WTe$_2$ in Pnma, No. 62 by LDA => volume 24.8 Å³ per atom